DFT results

SevenNet-l3i5 (machine-learned potential) predicts that TaNb5Ir2 [P-4m2] has a lowest optical phonon at the zone centre (negative if imaginary) of 45.83 cm⁻¹.

PET-OMat-S (machine-learned potential) gives Co2PtTiSi2 [P-4m2, tetragonal] an elastic constant C11 of 199.0 GPa, an elastic constant C12 of 157.1 GPa, an elastic constant C13 of 127.8 GPa, an elastic constant C33 of 199.8 GPa and an elastic constant C44 of -585.3 GPa.

MACE-MPA-0 (machine-learned potential) predicts that PbGe4Se3Te2 [I4mm] (remark: without LO-TO splitting) has a highest zone-center phonon frequency of 199 cm-1.

rVV10 gives C10H4N2S2 [P-1, triclinic] ((010) biaxial strain, ε = +1%) a computed smallest direct gap of 1.971 eV.

evGW0@PBEsol gives Ga3Al2P4Sb [Imm2, orthorhombic] ((001) biaxial strain, ε = +3%) a computed band gap of 1.39 eV.

HSE06 hybrid DFT gives Pb3SnSeSTe2 [Cm] an energy relative to the Pm order with 40% unlike pairs of -1.756 meV/atom.

MACE-MPA-0 (machine-learned potential) gives Ir3Pt4Cu [P4/mmm] a volume of 14.7 Å³/atom.

MS2 gives CsReF6 [R-3m, rhombohedral] a largest spin moment on one atom of 1.572 μB.

HSE06 hybrid DFT gives MnFeCo4Ga2 [P4/mmm] a computed band gap of 0.00 eV.

HSE06 hybrid DFT predicts that CuAl2S3I [Cm, monoclinic] has a density of 3.567 g/cm³, a mean distance to the nearest neighbour of 2.306 Å, a lattice constant a of 12.74 Å, a lattice constant b of 3.734 Å, a lattice constant c of 6.766 Å and a β of the conventional cell of 99.76 °.

PET-OMAD-S (machine-learned potential) gives TaNb6WC4 [P3m1, trigonal] an elastic constant C44 of 44.87 GPa, a Poisson's ratio (Hill average) of 0.343, a longitudinal speed of sound in a polycrystal of 5.520 km/s, a transverse speed of sound in a polycrystal of 2.697 km/s and an elastic Debye temperature of 378.0 K.

r2SCAN meta-GGA gives TiMnCo4Pb2 [P4/nmm, tetragonal] a density of states within about 0.4 eV of the Fermi level of 0.433 states/eV per atom, a spin polarisation near the Fermi level of 11.52 % and a largest spin moment on one atom of 3.609 μB.